Calculated properties

compound & space group & method & result \\
\hline
monoclinic Cu$_2$HgSnS$_2$Te$_2$ & C2 & r2SCAN & mean interatomic distance between sulfur and its 4 nearest neighbouring atoms 2.424 Å \\
Y4Te3S4 & C2/m & r2SCAN & mean interatomic distance between sulfur and its 4 nearest neighbouring atoms 2.728 Å \\
Zr2Te4SeS & Pm & r2SCAN+D3(BJ) & mean interatomic distance between sulfur and its 4 nearest neighbouring atoms 2.739 Å; mean interatomic distance between selenium and its 4 nearest neighbouring atoms 2.784 Å \\
monoclinic Cd$_3$In$_3$P$_3$Se$_2$S & Cm & HSE06 & mean interatomic distance between sulfur and its 4 nearest neighbouring atoms 2.567 Å; mean interatomic distance between selenium and its 4 nearest neighbouring atoms 2.661 Å \\
monoclinic Na$_2$CdSnSe$_2$S$_2$ & C2 & r2SCAN & mean interatomic distance between sulfur and its 4 nearest neighbouring atoms 2.635 Å; mean interatomic distance between selenium and its 4 nearest neighbouring atoms 2.738 Å \\
CuHg2GaTe2S2 & P1 & r2SCAN & mean interatomic distance between sulfur and its 4 nearest neighbouring atoms 2.459 Å \\
monoclinic ordered Mg$_{0.25}$Cd$_{0.75}$Te$_{0.5}$S$_{0.25}$Se$_{0.25}$ & Pm & r2SCAN & mean interatomic distance between sulfur and its 4 nearest neighbouring atoms 2.545 Å; mean interatomic distance between tellurium and its 4 nearest neighbouring atoms 2.815 Å \\
triclinic ordered LiIn$_{0.5}$Al$_{0.5}$Se$_{1.5}$S$_{0.5}$ & P1 & r2SCAN & mean interatomic distance between sulfur and its 4 nearest neighbouring atoms 2.415 Å \\